1. Pb2Hg2SeTe3 (R-3m): r2SCAN formation energy -0.3 eV/atom
2. InFeVBr6 (P312, trigonal): r2SCAN (remark: not the ground state; doubtful: the run may have ended in a false, metastable or unconverged electronic or spin state) formation energy -1.0 eV/atom
3. Rb2ScO6Cl (Fm-3m): r2SCAN formation energy -1.0 eV/atom
4. Li2ZnSnSe2Te2 (C2, monoclinic): HSE06 formation energy -0.8 eV/atom
5. In4Ga2AsP3Sb2 (P1, triclinic): PET-OMAD-S (machine-learned potential) formation energy -0.2 eV/atom
6. TiIrRhPb (I-4m2): HSE06 formation energy -0.6 eV/atom
7. BaCa2MgO (P4/mmm, tetragonal): RPA@r2SCAN (remark: doubtful: it includes the strain energy of another functional's geometry) formation energy -1.1 eV/atom
8. SiGe (P-6m2): PBEsol formation energy 0.0 eV/atom
9. Ti3Pt2PdGa2Al (Amm2, orthorhombic): r2SCAN formation energy -0.8 eV/atom
10. Ge2BiSbTe5 (Cm): rSCAN (remark: doubtful: it includes the strain energy of another functional's geometry) formation energy -0.1 eV/atom
11. Zn4Si3GeN8 (P1, triclinic): r2SCAN formation energy -0.8 eV/atom
12. Fr2TlInI6 (Fm-3m, cubic): PBEsol+D3(BJ)-ATM+SOC formation energy -1.2 eV/atom
13. SrPt3Zn2 (P6/mmm, hexagonal): optB88-vdW formation energy -0.8 eV/atom
14. TiCr3 (Immm, orthorhombic): SevenNet-0 (machine-learned potential) (remark: doubtful: it relaxed to a cell whose proportions differ from the given one's by over 8%) formation energy 0.0 eV/atom
15. MgHfCu4 (F-43m, cubic): RPA@r2SCAN formation energy -0.1 eV/atom
16. La2LiCuSi2 (P-6m2): HSE06 formation energy -0.6 eV/atom
17. CdPdNiIn (F-43m, cubic): BLYP formation energy -0.2 eV/atom
18. KInS (P21/m, monoclinic): r2SCAN+rVV10+SOC formation energy -0.9 eV/atom
19. Be2Zn3CdSeS3Te2 (P1, triclinic): r2SCAN+SOC formation energy -0.8 eV/atom
20. Na2S2O5 (P21/m, monoclinic): MACE-MPA-0 (machine-learned potential) formation energy -1.6 eV/atom [experiment: Na2S2O5 (P21/c): formation enthalpy = -1460.7 kJ/mol (298 K)]
21. InSiS3 (P-31m, trigonal): r2SCAN (remark: doubtful: it includes the strain energy of another functional's geometry) formation energy -0.7 eV/atom
22. YScAu2Ge2 (P3m1, trigonal): HSE06 formation energy -0.9 eV/atom
23. Nb4AlC2P (P-6m2, hexagonal): r2SCAN formation energy -0.8 eV/atom
24. TaV3S4Se4 (P3m1): PBEsol (remark: doubtful: it includes the strain energy of another functional's geometry) formation energy -0.9 eV/atom
25. NaAgS (Cmme, orthorhombic): r2SCAN formation energy -0.7 eV/atom
26. SrAg2InGe (Imm2, orthorhombic): PET-OMat-S (machine-learned potential) formation energy -0.3 eV/atom
27. CaLu2AlO (P4/mmm, tetragonal): LAK formation energy -1.4 eV/atom
28. Sc3In3Al2N8 (P2/m, monoclinic): r2SCAN+D3(BJ) formation energy -1.1 eV/atom
29. Cs2TiBr5I (I4mm, tetragonal): HSE06 formation energy -1.7 eV/atom
30. Al2STe2 (Imm2): HSE06 formation energy -0.7 eV/atom
31. TiSn2Se6 (P-31m): MS2 (remark: doubtful: it includes the strain energy of another functional's geometry) formation energy -0.6 eV/atom
32. Sr2Ca2Mg2AsP3 (Cm, monoclinic): LDA formation energy -1.1 eV/atom